Simulation summary

With r2SCAN+D3(BJ), we obtain for Al$_{2}$TeSe$_{4}$ (space group I4/m, No. 87) a heat of formation of -0.72 eV atom⁻¹.
With PET-MAD-S 1.6 (machine-learned potential), we obtain for the strontium platinum zinc germanide Sr$_{2}$Pt$_{3}$ZnGe$_{4}$ (space group P$\bar{4}$m2, No. 115) a heat of formation of -0.76 eV atom⁻¹.
With HSE06, we obtain for B$_{2}$CV$_{6}$ (space group R$\bar{3}$, No. 148) (remark: doubtful: it includes the strain energy of another functional's geometry) a heat of formation of -0.42 eV atom⁻¹.
With PBEsol, we obtain for MnCoFePt$_{5}$Pd$_{2}$Ni$_{2}$ (space group Pm, No. 6) a heat of formation of -0.05 eV atom⁻¹.
With SOGGA, we obtain for Al$_{6}$As$_{5}$Se (space group C2/m, No. 12) a heat of formation of -0.29 eV atom⁻¹.
With MACE-MPA-0 (machine-learned potential), we obtain for 6R-CaSi$_{2}$ a heat of formation of -0.39 eV atom⁻¹. As measured, it has a formation enthalpy of -151 kJ/mol (C12, 298 K).
Calculations on Y$_{3}$NiZn$_{2}$Al$_{3}$ intermetallic (space group P$\bar{6}$2m, No. 189) with BLYP (remark: doubtful: it includes the strain energy of another functional's geometry) yield a heat of formation of -0.60 eV atom⁻¹.
With LDA, we obtain for Ba$_{2}$In$_{5}$Al$_{2}$Ga intermetallic (space group P$\bar{4}$m2, No. 115) (remark: doubtful: it includes the strain energy of another functional's geometry) a heat of formation of -0.38 eV atom⁻¹.